DFT results

substitutional defect O_S in an unsupported 1T-HfS₂ sheet one monolayer thick / r2SCAN+rVV10 (remark: not checked against measurements) / neutral formation energy from O₂ gas and α-S -2.54 eV
amorphous In-Ga-Zn oxide (In:Ga:Zn = 5:1:3), O atom (bonded to 3 In and 1 Zn; 3.74 Å from the defect) at interstitial H (charge +1; as a hydroxyl; nearest metals In at 2.5 Å, In at 2.7 Å, Zn at 2.8 Å, In at 2.9 Å and In at 3.0 Å) / r2SCAN (remark: not checked against measurements; a learned potential made the glass; without the cell's charged background, about 0.2 eV higher per unit of positive charge; with the core hole its sign may differ) / O 1s binding energy shift without final-state effects, relative to the O average in the defect-free film 0.22 eV / initial-state oxygen 1s core-electron binding energy minus that of the same atom without the defect 0.05 eV
amorphous InGaZnO4 of low density (5.24 g/cm³), O atom (bonded to 2 In, 1 Ga and 1 Zn; 3.70 Å from the defect) at an O vacancy (charge 0; the missing O was bonded to 2 In and 1 Ga; nearest metals In at 2.4 Å, In at 2.5 Å, Ga at 3.1 Å, Ga at 3.4 Å and In at 3.5 Å) / HSE06 on r2SCAN geometries (remark: such values missed their lab check; a learned potential made the glass) / oxygen-17 quadrupolar coupling C_Q -4.57 MHz
Si0.5Ge0.5(100)-(2×1), with one Cl on each dimer atom, etch step (*Ge)SiCl3 → *GeCl + SiCl2(g) (SiCl2 leaving; once the site has reacted with 2 HCl), at the Si that starts bonded to Cl at 2.03, Cl at 2.03, Cl at 2.04 and Ge at 2.43 Å, whose 2.03 Å bond breaks, whose 2.43 Å bond breaks, 1.22 nm² cell / r2SCAN+rVV10 (remark: includes the strain of a crowded layer; may include the relief of strain in an etched pit; one random arrangement of the alloy) / zero-point correction to the reaction energy (to the separated products) -0.07 eV
SiI₃CH₃(ads) → SiI₂CH₃(ads) + I(ads) on TiSi(210) (Si termination, b < c < a setting) / RPBE//rev-vdW-DF2 (remark: the saddle is mainly another motion than the bond's breaking; the top lies below the separated reactants or products) / transition-state energy relative to the gas-phase reactant -0.35 eV
gas-phase reaction Rh(hfac)(CO)2 → Rh(hfac)(CO) + CO, hfac: hexafluoroacetylacetonato / PBE0-D3(BJ) / initial-state Rh-C bond length for the ligand that is lost 1.841 Å / total Wiberg-Mayer bond order to the leaving ligand 1.02 / inverse compliance constant of the breaking bond 329 N/m / sum of Bader atomic charges over the leaving ligand in the reactant -0.04 e / electronic dissociation energy to frozen fragments 242 kJ/mol
tetragonal (P42/nmc) Hf0.5Zr0.5O2 with Zn on 3.12% of the cation sites and compensating vacancies on 1.56% of the O sites, clamped to the polar phase's (001) plane at -2% biaxial strain, in its own lowest orientation, one quasi-random Zr16Hf15ZnO63 cell / LDA (remark: not checked against measurements) / ⟨ε_∞⟩ 5.37
baddeleyite-type HfO₂, Hfᵢ defect, net spin 1 μB at charge +1 and 0 μB at charge 0, in a metastable form at charge 0 / HSE06 (remark: such energies were too low in their lab check) / vertical photoluminescence energy for electron capture at charge +1 0.20 eV / vertical electron photoionization energy of the defect in charge state 0 1.60 eV
Σ13 (510)[001] symmetric tilt grain boundary in rock-salt MgO / r2SCAN (remark: not checked against measurements) / σ_GB (grain boundary energy) 1.696 J/m^2 / BFV (boundary free volume per unit area) 1.26 Å
gas-phase reaction IrCp(CO)2 → IrCp(CO) + CO / rev-vdW-DF2//PBE0-D3(BJ) (remark: not checked against measurements; a ground state's spin is unsure) / ΔH_298K of reaction 301.7 kJ/mol
4H-SiC, silicon-vacancy-assisted migration of silicon-site germanium, path: the lowest for long-range travel within one plane, charge -2 / HSE06 (remark: a rival form or path lies close; the pair may not be bound; the supercell may bias an open shell's anisotropy; not checked against measurements) / lowest eigenvalue of the saddle-point elastic dipole tensor relative to the orientation-averaged ground state (positive for lattice expansion) -15.7 eV / intermediate principal value of the saddle-point elastic dipole tensor relative to the orientation-averaged ground state (positive = expansive) -2.3 eV / ΔP_max, largest principal elastic dipole of the transition state after subtracting the orientation-averaged ground-state dipole (positive for dilatation of the crystal) 13.3 eV
CH₃CH₂CH₂CH₃* on Si-terminated C54-TiSi₂(111) / optB88-vdW//rev-vdW-DF2 (remark: the same calculation in rev-vdW-DF2 missed its lab check on binding energies) / adsorption Gibbs free energy ΔG_ads(T, p) at T = 200 °C and p = 10 Pa, harmonic approximation 0.64 eV / adsorption Gibbs free energy ΔG_ads(T, p) at T = 300 °C and p = 10 Pa, harmonic approximation 0.86 eV / adsorption Gibbs free energy ΔG_ads(T, p) at T = 400 °C and p = 10 Pa, harmonic approximation 1.07 eV